PBEsol run on Mo on the Si site at the (131) twin boundary in C54 TiSi2, one solute atom per 0.73 nm², with a the shortest axis and c the longest (remark: not checked against measurements; the solute relaxes over 1 Å off that site) finished: energy of the solute at its most stable segregation site minus that on a substitutional site in bulk TiSi2 = -0.99 eV